Crystal & Symmetry & Case & Method & Surface energy [J/m2] \\
\hline
MgCoGa(010) surface & Cmcm, No. 63 & - & r²SCAN & 1.4 \\
TiSn$_{2}$(001) surface & Fddd, No. 70 & - & r²SCAN & 0.9 \\
CaCd$_{2}$As$_{2}$(10$\bar{1}$2) surface & P$\bar{3}$m1, No. 164 & - & r²SCAN+rVV10 & 0.8 \\
Ti6O & P-31c & (11-23) surface & r²SCAN & 2.2 \\
Ca$_{3}$SbP(110) surface & Pm$\bar{3}$m, No. 221 & - & r²SCAN+rVV10 & 0.5 \\
Mn$_{3}$Ni$_{5}$(110) surface & Cmmm, No. 65 & - & r²SCAN+rVV10 & 2.6 \\
Li$_{5}$NbO$_{5}$(110) surface & C2/m, No. 12 & - & r²SCAN & 0.7 \\
ordered Hg$_{0.2}$Cd$_{0.8}$S(11$\bar{2}$0) surface & R3m, No. 160 & - & r²SCAN+rVV10 & 0.5 \\